| Compound | Space group | Case | Functional | Remark | Result |
|---|---|---|---|---|---|
| Ba3 Mo2 O12 Sr1 Ta2 | Pn-3m, No. 224 | (310)-oriented surface | DFT (r2SCAN) | may be polar | surface energy per unit area 1.49 J/m^2 |
| Al3 C2 Zr5 | Cmcm, No. 63 | - | DFT (r2SCAN) | - | formation enthalpy -0.68 eV/atom |